Calculated properties

Compound & Space group & Method & Lowest zone-center optical phonon frequency (negative if imaginary) [cm^-1] \\
\hline
Hg$_{2}$Zn$_{3}$Se$_{3}$Te$_{2}$ & Cm & PBEsol & 23.59 \\
Pd$_{3}$AuSn$_{2}$Sb$_{6}$ & R-3 & PBEsol & 46.56 \\
SrCuCrAs2 & I-4m2 & PBEsol & 92.36 \\
GaAlPSb & Cm & PBEsol & 41.17 \\
Cs$_{2}$BaSn$_{2}$S$_{4}$ & C2/m & PET-OMAD-S (machine-learned potential) & 21.48 \\
Ti$_{4}$TaRu$_{5}$ & P4/mmm & PBEsol & 61.63 \\
SiSb$_{2}$Te$_{4}$ & R-3m & optPBE-vdW & -30.59 \\
Fe5Pt3PdNi & P4mm & SevenNet-l3i5 (machine-learned potential) & 23.88 \\
Nb$_{6}$Mo & C2/m & PBEsol & 98.98 \\
Ta2MoPd & P4/mmm & EAM (force field) & 102.0 \\
Ti4CuZn & P4/mmm & PBEsol & 115.1 \\
In$_{4}$PSb$_{3}$ & R3m & PET-OMAD-S (machine-learned potential) & 29.85 \\
FeCo$_{4}$Ni$_{2}$ & R3m & PBEsol & 61.50 \\
LuBiO$_{4}$ & C2/c & PBEsol & 85.69 \\
Ba$_{6}$PtS$_{5}$ & C2/m & PBEsol & 60.41 \\
YScN$_{2}$ & C2/m & PBEsol & 111.6 \\